Calculated properties

Within RPBE//rev-vdW-DF2, the reaction 5 TiF4(g) + 13 SiH3N(CH3)2(g) → Ti5Si3(s) + 13 CH3NCH2(g) + 10 SiF2(g) + 26 H2(g) (remark: this method missed its lab check, putting depositions too far uphill) is found to have an electronic energy change of the reaction, ΔE of 28.98 eV, a Gibbs free energy change at 200 °C for gaseous reactants and products each at 1 bar of 6.31 eV, a Gibbs free energy change at 300 °C for gaseous reactants and products each at 1 bar of 2.32 eV and a Gibbs free energy change at 400 °C for gaseous reactants and products each at 1 bar of -1.73 eV.
Within ωB97M-V//r²SCAN+rVV10, the ligand transfer F* + BCl3 → Cl* + BFCl2, which hands Cl to a top Y atom (originally bonded to 8 F) on (010) surface of YF3 (surface unit cell of 1.66 nm²) (remark: r2SCAN+rVV10 missed its lab check on barriers; a lower path may exist; a more strongly bound state lies off this path; the saddle may be that of another motion) is found to have an overall barrier including desorption (largest rise from any state to a later one) of 0.48 eV.